Simulation summary

a mean-field microkinetic model on RPBE//rev-vdW-DF2 (worse than guessing on published processes) gives thermal ALD of Ru on Ru(10-15) from Ru(dmpd)2, then O3, then H2 (doses: 10 Pa for 2 s then 100 Pa for 10 s then 100 Pa for 10 s, with 5 s purges, dmpd: 2,4-dimethylpentadienyl) (remark: this model missed its lab check; every site acts as a step edge in the model; the precursor already loosens a ligand as it lands; the model has no sink for the precursor's carbon, so any that stays limits growth; etching; that may be false, as this functional puts deposition too far uphill; etching may be this functional's error) a net number of Ru atoms deposited per unit area per cycle at 300 °C of -170 atoms/nm².